| Compound | Space group | System | Theory | Result |
|---|---|---|---|---|
| WCoB | P-62m | no spin | DFT-r2SCAN | shear modulus 175 GPa; Young's modulus 451 GPa |
| KCr5S8 | C2/m | - | DFT-r2SCAN | stabilization energy of the most stable spin configuration found, collinear or not, relative to the trial's own configuration 0.0 meV per magnetic atom; frozen-geometry noncollinear (NCL) energy gain 0.0 meV per magnetic atom; noncollinear stabilization energy relative to the most stable collinear configuration 0.0 meV per magnetic atom; noncoplanar energy gain ΔE vs. the lowest collinear or coplanar spin arrangement 0.0 meV per magnetic atom; stabilisation of the most favourable collinear or non-collinear magnetic structure with respect to FM 12 meV per magnetic atom; magnetisation μ₀M with spins free to rotate 0.00 T |